First-principles data

zinc-blende gallium(III) nitride, 10 GPa by HSE06 hybrid DFT => theoretical VBM–CBM gap 3.41 eV; vs experiment: GaN (zincblende, F-43m) at ambient pressure: band gap 3.3 eV (direct)
spinel trinickel tetrasulfide, [111] axis strained uniaxially by -1.5% by PET-OMat-S (machine-learned potential) => strain-induced change in total energy 0.802 meV atom⁻¹, uniaxial stress (tension positive) -1.722 GPa
W₃GeSi₅ (Fmm2, orthorhombic), [001] axis strained uniaxially by -1% by MACE-MPA-0 (machine-learned potential) => mean atomic volume 13.7 Å³ per atom
cobalt monogermanide (Pm3̄m, cubic) by DFT-LDA => electronic density of states near the Fermi level (within about 0.2 eV) 0.990 states/eV per atom, average band velocity magnitude at EF 2.889 10⁵ m/s, spin polarization near the Fermi level -45.28 %, largest local magnetic moment (spin contribution) 0.491 μB
ordered Sn₀.₅₆₂₅Si₀.₄₃₇₅ (Cm, monoclinic), +3.6% (001) biaxial strain by DFT-LDA => strain-induced change in total energy 20.86 meV atom⁻¹, average in-plane stress (tensile positive) 3.351 GPa
NbW (Pm-3m) by SevenNet-0 (machine-learned potential) => mean atomic volume 17.1 Å³ per atom
Mo₃ReS₈ (P6̄m2, hexagonal), +3% (0001) biaxial strain by PBE+D3(BJ) => mean atomic volume 18.0 Å³ per atom
CoMnCS (Pmn21) by r2SCAN meta-GGA => electronic density of states near the Fermi level (within about 0.2 eV) 0.521 states/eV per atom
Al₃P₂As (Imm2, orthorhombic) by DFT (PBE) (remark: without LO-TO splitting) => highest optical phonon frequency at Γ 422 cm-1
CrVS₄ (P2/m, monoclinic) by optB88-vdW => magnetic moment per atom 0.00 μB per atom
TiHf₃C₃N (R3m, rhombohedral), (0001) biaxial strain, ε∥ = +1%, ε⊥ = 0 by DFT (PBEsol) => mean nearest-neighbour distance 2.249 Å, d_min(N–first shell) 2.258 Å, d_max from N to its first coordination shell 2.270 Å
ordered TiSe₁.₅Te₀.₅ (P3m1, trigonal), -1% (0001) biaxial strain by PBE+D3(BJ) => density of states at the Fermi level 0.489 states/eV per atom, strain-induced change in total energy 1.670 meV atom⁻¹, average in-plane stress (tensile positive) -1.059 GPa
Cu₂ScGaO₄ (Imm2, orthorhombic) by r2SCAN meta-GGA => formation energy from the elements -2.04 eV/atom
SiGeO4 (P21), -1.5% biaxial strain in the (001) plane by HSE06 hybrid DFT => theoretical direct gap Eg,dir 6.234 eV
SnWS₄ (P2/m, monoclinic), 1 GPa by rev-vdW-DF2 => d_max from S to its first coordination shell 2.649 Å, (V − V0)/V0 -2.666 %
InAl3As2N2 (C2) by PET-OMAD-S+D3(BJ) (machine-learned potential) => Hill shear modulus 52.57 GPa, VRH-averaged elastic modulus E 136.9 GPa, Voigt-Reuss-Hill Poisson ratio ν_VRH 0.302, aggregate compressional wave velocity VP 6.226 km/s, transverse wave speed cT in a polycrystalline solid 3.318 km/s, θD from elastic constants 435.8 K
MoMn2Si (Fm-3m) by PET-OMat-S (machine-learned potential) => bulk modulus 264 GPa
γ-phosphorus(V) nitride (Imm2, orthorhombic) by DFT (PBEsol) => d_max from P to its first coordination shell 1.747 Å
ScTlS₂ (P6₃/mmc, hexagonal), +2% (101̄0) biaxial strain by DFT (PBEsol) => theoretical direct gap Eg,dir 1.610 eV
Sn2S3Se (P3m1), at 1 GPa by DFT (PBE) => theoretical direct gap Eg,dir 0.999 eV
HfMo₃N₄ (P3̄m1, trigonal) by PET-OMAD-S (machine-learned potential) => formation energy from the elements -0.81 eV/atom
Pb₂SrCl₆ (I4/mmm, tetragonal) by r2SCAN meta-GGA => theoretical direct gap Eg,dir 2.863 eV
ordered AlAs₀.₅Sb₀.₅ (P4/mmm, tetragonal), 4 GPa by DFT (PBEsol) (remark: without LO-TO splitting) => highest optical phonon frequency at Γ 306 cm-1
L12-ordered Fe₃Pt by r2SCAN meta-GGA => magnetic moment per atom 2.32 μB per atom; vs experiment: saturation moment per atom 2.24 μB (Cu3Au type, 0 K, ordered state)